{"compound": "polar orthorhombic Hf0.5Zr0.5O2 (space group Pca2_1) with 3.12% of the cations replaced by Y and 1.56% of the anions replaced by F", "system": "stress-free, one quasi-random Zr16Hf15YO63F cell", "method": "r²SCAN+rVV10", "mean Bader charge of Y [e]": 2.26, "mean Bader charge of Hf [e]": 2.73, "mean Bader charge of Zr [e]": 2.69, "mean Bader charge of O [e]": -1.36, "mean Bader charge of F [e]": -0.82}
{"compound": "antipolar orthorhombic (Pbca) Hf0.5Zr0.5O2 with Y on 6.25% of the cation sites and H on 3.12% of the anion sites", "system": "stress-free, one quasi-random Hf15Zr15Y2O62H2 cell", "method": "r²SCAN+rVV10", "mean Bader charge of Y [e]": 2.23, "mean Bader charge of Hf [e]": 2.72, "mean Bader charge of Zr [e]": 2.69, "mean Bader charge of O [e]": -1.36, "mean Bader charge of H [e]": -0.66}
{"compound": "antipolar orthorhombic (Pbca) HfO2 doped with 6.25 cat.% Y, charge-compensated by oxygen vacancies on 1.56% of the O sites", "system": "clamped to the polar phase's (001) plane at +2% biaxial strain, in its own lowest orientation, one quasi-random Hf30Y2O63 cell", "method": "r²SCAN+rVV10", "mean Bader charge of Y [e]": 2.26, "mean Bader charge of Hf [e]": 2.73, "mean Bader charge of O [e]": -1.37}